Calculated properties

a-InGaZnO (In:Ga:Zn = 3:1:2), Ga atom (bonded to 4 O; 2.88 Å from the defect) at an O vacancy holding two H (charge 0; as two H on metals; the missing O was bonded to 2 In and 1 Ga; nearest metals Ga at 1.8 Å, In at 2.1 Å, In at 2.4 Å, Ga at 3.4 Å and Zn at 3.5 Å)
functional: DFT (r2SCAN)
remark: not checked against measurements; a learned potential made the glass; with the core hole its sign may differ
initial-state ΔBE(Ga 1s) vs. the Ga mean in the defect-free film: 0.14 eV
initial-state Ga 1s core-level binding energy shift relative to the same atom in the defect-free structure: -0.03 eV

amorphous Ga-Zn oxide (Ga:Zn = 5:1), Ga atom (bonded to 5 O; 3.17 Å from the defect) at interstitial H (charge -1; as a hydroxyl; nearest metals Ga at 2.3 Å, Zn at 2.8 Å, Ga at 3.0 Å, Ga at 3.1 Å and Ga at 3.1 Å)
functional: DFT (r2SCAN)
remark: not checked against measurements; a learned potential made the glass; metals trap two of the electrons, and in HSE06 such forms are almost never as stable as charge +1; without the cell's charged background, about 0.2 eV higher per unit of positive charge; with the core hole its sign may differ
initial-state ΔBE(Ga 1s) vs. the Ga mean in the defect-free film: 0.07 eV
initial-state Ga 1s core-level binding energy shift relative to the same atom in the defect-free structure: 0.04 eV

low-density a-InGaZnO4 (ρ = 5.24 g/cm³), Ga atom (bonded to 4 O; 3.77 Å from the defect) at interstitial H (charge -1; as H on metal; nearest metals Ga at 1.6 Å, Ga at 2.5 Å, In at 2.7 Å, Ga at 3.2 Å and Ga at 3.8 Å)
functional: DFT (r2SCAN)
remark: not checked against measurements; a learned potential made the glass; usually not the lowest form at this charge; without the cell's charged background, about 0.2 eV higher per unit of positive charge; with the core hole its sign may differ
initial-state ΔBE(Ga 1s) vs. the Ga mean in the defect-free film: 0.41 eV
initial-state Ga 1s core-level binding energy shift relative to the same atom in the defect-free structure: 0.06 eV

a-InGaO (In:Ga = 1:1), Ga atom (bonded to 4 O; 3.12 Å from the defect) at interstitial H (charge +1; as a hydroxyl; nearest metals Ga at 2.4 Å, In at 2.7 Å, In at 2.8 Å, Ga at 3.1 Å and Ga at 3.3 Å)
functional: DFT (r2SCAN)
remark: not checked against measurements; a learned potential made the glass; without the cell's charged background, about 0.2 eV higher per unit of positive charge; with the core hole its sign may differ
initial-state ΔBE(Ga 1s) vs. the Ga mean in the defect-free film: 0.02 eV
initial-state Ga 1s core-level binding energy shift relative to the same atom in the defect-free structure: 0.09 eV